r2SCAN+rVV10 run on C12H32S2Si4 (P-1) finished: b-axis hole mass m_h,b = 1.6 m0
r²SCAN run on Ba2LaNbO6 (barium lanthanum niobium oxide) (R-3) finished: basal-plane hole effective mass = 2.7 m0, hole effective mass along [001] = 3.8 m0
r²SCAN run on Rh2TiHfLi2Ge2 (P-4m2) finished: basal-plane hole effective mass = 0.78 m0, hole effective mass along [001] = 1.8 m0
r2SCAN+rVV10 run on Bi2PbTe2S2 (R-3m) finished: basal-plane hole effective mass = 0.24 m0, hole effective mass along [001] = 0.29 m0
r²SCAN run on SnCaGe2O6 (C2/c) finished: hole effective mass at 4 degrees from the crystallographic c direction = 1.1 m0, b-axis hole mass m_h,b = 1.1 m0, effective hole mass along a direction tilted 4° from the normal to the b–c plane = 2.3 m0
r²SCAN run on BaP4O11 (P2_1/c) finished: effective hole mass 11° away from the [10−1] direction = 34 m0
r2SCAN+U+rVV10 run on CdMnI4 (cadmium manganese iodide) (C2/m) finished: b-axis hole mass m_h,b = 0.40 m0, hole effective mass at 4° from the c* axis = 5.7 m0, hole mass 4° off the a-axis = 18 m0
r²SCAN run on Cs2Tl2CdF6 (cesium thallium cadmium fluoride) (C2/m) finished: effective hole mass 12° away from the [10−1] direction = 2.9 m0, b-axis hole mass m_h,b = 3.8 m0, effective hole mass 19° away from the [101] direction = 13 m0